DFT results

Within DFT-r2SCAN, AgLaCaSi₃ (Fmmm, No. 69) is found to have a density of states at the Fermi level of 0.48 per eV per atom.